Computed values

alpha-Al2O3 (R-3c), Zn-Zn pair (Zn_Al–Zn_Al), charge -1, spin 1/2, about C1 symmetry, nucleus: Zn with 6 O at 1.92 to 2.16 Å, part of the defect, 2.08 Å from the atom with the most spin; DD-PBE0 on HSE06 geometries (remark: HSE06, which gave the structure, may spread the hole too far); quadrupole coupling constant of ⁶⁷Zn 20.7 MHz; spin density integrated over the atom's Voronoi cell 0.064 electrons
wurtzite ZnO, Li-vacancy pair (Li_Zn–V_O), charge 0, spin 1/2, about Cs symmetry, nucleus: Zn with 3 O at 1.93 to 1.94 Å, 3.27 Å from the atom with the most spin; PBEsol on HSE06 geometries (remark: this charge is never the stable one); quadrupole coupling constant of ⁶⁷Zn 43.6 MHz; spin density integrated over the atom's Voronoi cell 0.141 electrons